Calculated properties

RbLaMo2O8 in P4/nnc
functional: r²SCAN
u_rms of Rb along c at 298 K: 0.165 angstrom
rms thermal displacement of Rb atoms normal to the c axis at 298 K: 0.128 angstrom
u_rms of La along c at 298 K: 0.082 angstrom
rms thermal displacement of La atoms normal to the c axis at 298 K: 0.084 angstrom
u_rms of Mo along c at 298 K: 0.081 angstrom
rms thermal displacement of Mo atoms normal to the c axis at 298 K: 0.091 angstrom

CrSnO4 in C2/m
functional: r2SCAN+U
rms displacement u_rms of O along [100] at T = 298 K: 0.078 angstrom
r.m.s. amplitude of vibration of oxygen parallel to the b axis at 298 K: 0.070 angstrom
u_rms of O along c at 298 K: 0.064 angstrom